DFT results

When a two-dimensional crystal of monoclinic PtHf3S4Te4 (P2/m) (layer count 2) is calculated with r2SCAN+D3(BJ)-ATM, the WF is 4.99 eV.
We ran DFT-PBEsol on a (0001)-oriented surface of hexagonal Zn3Mo (P63/mmc) (11.1-Å-thick slab) and found that its WF is 4.55 eV.
We ran MS1 on a (010)-oriented surface of monoclinic Ni3Si4 (C2/m) (5.4-Å-thick slab) and found that its WF is 4.85 eV.
We ran DFT-PBEsol on a (001)-oriented surface of cubic NiBaSb (P213) (3.4-Å-thick slab) and found that its WF is 3.08 eV.
When a (11-20)-oriented surface of hexagonal IrTiGe (P-6m2) (8.5-Å-thick slab) is calculated with r2SCAN+SOC, the WF is 4.58 eV.
We ran DFT-HSE06 on the (001) surface of YRh4Ge2 (P42/mnm) (7.7 Å film) and found that its WF is 4.37 eV.
When a (100)-oriented surface of monoclinic Sc5GeTe5 (C2/m) (18.1-Å-thick slab) is calculated with r2SCAN+SOC, the WF is 3.96 eV.
We ran DFT (LDA) on a (110)-oriented surface of tetragonal NiPd4Mg5 (P4/mmm) (8.5-Å-thick slab) and found that its WF is 3.84 eV.